{"formula": "KVCl₃", "sg": "P6₃/mmc", "xc": "r²SCAN+U+rVV10", "mean atomic volume [Å³/atom]": 24.3}
{"formula": "RbAgPuSe₃", "sg": "Cmcm", "xc": "r²SCAN+rVV10", "mean atomic volume [Å³/atom]": 28.2}
{"formula": "Lu₃Pd₅", "sg": "Cmcm", "xc": "DFT-r2SCAN", "mean atomic volume [Å³/atom]": 18.5}
{"formula": "Rb₂Zn₃ScF₁₂", "sg": "R3̄m", "xc": "DFT-r2SCAN", "mean atomic volume [Å³/atom]": 15.6}
{"formula": "ZrP₂Se", "sg": "Pm", "xc": "r²SCAN+rVV10", "mean atomic volume [Å³/atom]": 20.9}
{"formula": "Hf₆GaAs₂", "sg": "P6̄2m", "xc": "DFT-r2SCAN", "mean atomic volume [Å³/atom]": 19.3}
{"formula": "RbAuPuTe₃", "sg": "Cmcm", "xc": "r²SCAN+rVV10", "mean atomic volume [Å³/atom]": 33.1}
{"formula": "Sr₂NpZrO₆", "sg": "C2/m", "xc": "DFT-r2SCAN", "mean atomic volume [Å³/atom]": 14.9}
{"formula": "Na₂Al₂Se₃", "sg": "C2/m", "xc": "DFT-r2SCAN", "mean atomic volume [Å³/atom]": 24.3}
{"formula": "Na2TlPuBr6", "sg": "R3", "xc": "r²SCAN+rVV10", "mean atomic volume [Å³/atom]": 33.0}
{"formula": "La6Ir3Ga", "sg": "P21/m", "xc": "DFT-r2SCAN", "mean atomic volume [Å³/atom]": 30.0}
{"formula": "Y₂Ga₂Al", "sg": "P4/mbm", "xc": "DFT-r2SCAN", "mean atomic volume [Å³/atom]": 21.7}
{"formula": "Ca₃Pd₃Pt", "sg": "Cmcm", "xc": "DFT-r2SCAN", "mean atomic volume [Å³/atom]": 21.8}
{"formula": "Yb2Pt(BO3)2", "sg": "P-1", "xc": "DFT-r2SCAN", "mean atomic volume [Å³/atom]": 12.2}
{"formula": "Ca₅YMg₆", "sg": "Immm", "xc": "DFT-r2SCAN", "mean atomic volume [Å³/atom]": 30.6}
{"formula": "NpNi₄Hg", "sg": "F4̄3m", "xc": "DFT-r2SCAN", "mean atomic volume [Å³/atom]": 14.3}